Simulation summary

TaNb2C3 in P-3m1, neutral C vacancy (next to 3 Nb and 3 Ta), 24-atom cell; DFT-PBE; D(E) averaged from about 0.4 eV below to about 0.4 eV above EF: 0.382 states/eV per atom
insizwaite (Bi₂Pt), substitutional Ag impurity at the Pt site (Ag_{Pt}), 12.5% Ag doping; DFT-PBE; D(E) averaged from about 0.4 eV below to about 0.4 eV above EF: 0.451 states/eV per atom